DFT results

## uncovered (111) face of rhodium, O atom (in CO; bonded to C; one of 2 alike) of the adsorbed product of the step Co(C5H5)(CO)* → Co(C5H5)* + CO* (earlier: CoCp(CO)2 dissociates at its bond to CO), 1.01 nm⁻² coverage
PBEsol ΔSCF on r2SCAN+rVV10 geometries results
remark: its lab check passed, but had no case like this; may be in another magnetic state; the product may have lower forms
O 1s BE (vs. E_F, one-point calibration to experiment): 530.50 eV